Computed values

## K3CeSb2O6 (P-3m1)
r2SCAN+U results
electron eff. mass (ab plane): 0.85 m_e
c-axis electron effective mass: 2.2 m_e

## BiNbNiSe3 (P2_1/m)
r²SCAN results
real part ε1 of the complex permittivity for 633 nm light: 6.1
imaginary part of the relative permittivity at 633 nm: 15